Calculated properties

According to r²SCAN, MgP4 (P21/c) (element: Cu) has an average binding energy of interstitial Cu of -0.30 eV/atom and a volumetric strain ΔV/V_0 due to filling with Cu of 10.6 %.
According to r²SCAN, NiZr4S8 (P3m1) has a calculated bandgap of 0.00 eV.
According to r²SCANh, BaSrO2 (P4/mmm) has a calculated lowest direct bandgap of 3.39 eV and a ρ_calc of 5.53 g cm⁻³.
According to PBE, K10O(O2)4 (C2/m, monoclinic) has a ρ_calc of 2.29 g cm⁻³, an energy above the lowest-energy combination of other phases of 5 meV per atom and a cohesive energy of the solid of 2.98 eV/atom.
At the r²SCAN+rVV10 level, cupric chloride (Pnnm, orthorhombic) shows a calculated lowest direct bandgap of 1.35 eV.
At the r²SCAN level, Sr2Pt3O8 (C2/m, monoclinic) shows a net magnetic moment μ of 0.00 μB/atom.
According to r²SCAN+rVV10, Cs2P2Se6 (Immm, orthorhombic) has a volume per atom of 32.2 Å³/atom.
According to r²SCAN+rVV10, RhThI (P4/nmm, tetragonal) has a ΔE_f of -1.04 eV/atom.